DFT results

Compound & Space group & Method & Result \\
\hline
KUCl6 (potassium uranium chloride) & C2 & r2SCAN+U & m*_DOS (electrons) 10 m₀; effective density of states in the conduction band at 300 K 8.3e+20 cm^-3; splitting between the lowest CB and the next like-spin CB 0.00 eV; spin splitting between the conduction band edges 0.44 eV; DOS effective mass m*_DOS (holes) 25 m₀; hole effective density of states (Nv) at 300 K 3.1e+21 cm^-3 \\
Li2CeNpSe4 & P2/m & r²SCAN & m*_DOS (electrons) 0.46 m₀; effective density of states in the conduction band at 300 K 8e+18 cm^-3; splitting between the lowest CB and the next like-spin CB 0.03 eV; spin splitting between the conduction band edges 0.42 eV; DOS effective mass m*_DOS (holes) 16 m₀; hole effective density of states (Nv) at 300 K 1.6e+21 cm^-3 \\
C7H13BCl3NTi & P21 & r2SCAN+rVV10 & m*_DOS (electrons) 22 m₀; effective density of states in the conduction band at 300 K 2.7e+21 cm^-3; gap to the next-higher conduction band 0.00 eV; hole effective mass 9.4 m₀; DOS effective mass m*_DOS (holes) 11 m₀; hole effective density of states (Nv) at 300 K 8.6e+20 cm^-3 \\
ferrobustamite (Ca5FeSi6O18) & - & r2SCAN+U & m*_DOS (electrons) 1.0 m₀; effective density of states in the conduction band at 300 K 2.6e+19 cm^-3; splitting between the lowest CB and the next like-spin CB 0.13 eV; spin splitting between the conduction band edges 0.01 eV; DOS effective mass m*_DOS (holes) 19 m₀; hole effective density of states (Nv) at 300 K 2.1e+21 cm^-3 \\
C13H17BO3 & P-1 & r2SCAN+rVV10 & m*_DOS (electrons) 9.4 m₀; effective density of states in the conduction band at 300 K 7.2e+20 cm^-3; gap to the next-higher conduction band 0.06 eV; DOS effective mass m*_DOS (holes) 19 m₀; hole effective density of states (Nv) at 300 K 2.1e+21 cm^-3; energy separation between the two highest valence bands 0.47 eV \\
Bi6NpO12 (bismuth neptunium oxide) & R-3 & r²SCAN & m*_DOS (electrons) 6.2 m₀; effective density of states in the conduction band at 300 K 3.9e+20 cm^-3; splitting between the lowest CB and the next like-spin CB 0.00 eV; spin splitting between the conduction band edges 0.12 eV; DOS effective mass m*_DOS (holes) 24 m₀; hole effective density of states (Nv) at 300 K 2.9e+21 cm^-3 \\
RbGa3(SeO3)2F6 & P63mc & r²SCAN & m*_DOS (electrons) 10 m₀; effective density of states in the conduction band at 300 K 8.5e+20 cm^-3; gap to the next-higher conduction band 0.00 eV; hole effective mass 14 m₀; DOS effective mass m*_DOS (holes) 10 m₀; hole effective density of states (Nv) at 300 K 8e+20 cm^-3 \\
CsK2SrCl5 (cesium potassium strontium chloride) & Immm & r2SCAN+rVV10 & m*_DOS (electrons) 0.47 m₀; effective density of states in the conduction band at 300 K 8.1e+18 cm^-3; gap to the next-higher conduction band 1.18 eV; hole effective mass 2.7 m₀; DOS effective mass m*_DOS (holes) 10 m₀; hole effective density of states (Nv) at 300 K 7.9e+20 cm^-3 \\
Cs2LiPdF6 (cesium lithium palladium fluoride) & C2/m & r²SCAN & m*_DOS (electrons) 13 m₀; effective density of states in the conduction band at 300 K 1.2e+21 cm^-3; splitting between the lowest CB and the next like-spin CB 4.50 eV; spin splitting between the conduction band edges 0.52 eV; hole effective mass 36 m₀; DOS effective mass m*_DOS (holes) 13 m₀ \\
Sr2TbPaO6 (strontium terbium protactinium oxide) & P21/c & r²SCAN & m*_DOS (electrons) 16 m₀; effective density of states in the conduction band at 300 K 1.5e+21 cm^-3; gap to the next-higher conduction band 0.00 eV; hole effective mass 1.9 m₀; DOS effective mass m*_DOS (holes) 3.6 m₀; hole effective density of states (Nv) at 300 K 1.7e+20 cm^-3 \\
NaMgInCl6 & P-31c & r2SCAN+rVV10 & m*_DOS (electrons) 0.79 m₀; effective density of states in the conduction band at 300 K 1.8e+19 cm^-3; gap to the next-higher conduction band 0.15 eV; hole effective mass 5.6 m₀; DOS effective mass m*_DOS (holes) 15 m₀; hole effective density of states (Nv) at 300 K 1.4e+21 cm^-3 \\
α-Zr(SO4)2 & - & r²SCAN & m*_DOS (electrons) 4.9 m₀; effective density of states in the conduction band at 300 K 2.7e+20 cm^-3; gap to the next-higher conduction band 0.00 eV; hole effective mass 7.9 m₀; DOS effective mass m*_DOS (holes) 9.8 m₀; hole effective density of states (Nv) at 300 K 7.7e+20 cm^-3 \\
Rb5CoO2Se & P4/mmm & r2SCAN+rVV10 & m*_DOS (electrons) 1.5 m₀; effective density of states in the conduction band at 300 K 4.8e+19 cm^-3; splitting between the lowest CB and the next like-spin CB 0.00 eV; hole effective mass 24 m₀; DOS effective mass m*_DOS (holes) 11 m₀; hole effective density of states (Nv) at 300 K 9.3e+20 cm^-3 \\
Ag3TeS3Cl & R3m & r2SCAN+rVV10 & m*_DOS (electrons) 0.35 m₀; effective density of states in the conduction band at 300 K 5.2e+18 cm^-3; gap to the next-higher conduction band 0.15 eV; hole effective mass 1.1 m₀; DOS effective mass m*_DOS (holes) 1.0 m₀; hole effective density of states (Nv) at 300 K 2.5e+19 cm^-3 \\
CeAgPa2O8 (cerium silver protactinium oxide) & F222 & r²SCAN & m*_DOS (electrons) 5.5 m₀; effective density of states in the conduction band at 300 K 3.2e+20 cm^-3; splitting between the lowest CB and the next like-spin CB 0.55 eV; hole effective mass 7.0 m₀; DOS effective mass m*_DOS (holes) 7.5 m₀; hole effective density of states (Nv) at 300 K 5.2e+20 cm^-3 \\
MgVO3 (magnesium vanadium oxide) & Pnma & r2SCAN+U & m*_DOS (electrons) 2.0 m₀; effective density of states in the conduction band at 300 K 7.2e+19 cm^-3; splitting between the lowest CB and the next like-spin CB 0.64 eV; hole effective mass 4.1 m₀; DOS effective mass m*_DOS (holes) 8.6 m₀; hole effective density of states (Nv) at 300 K 6.3e+20 cm^-3 \\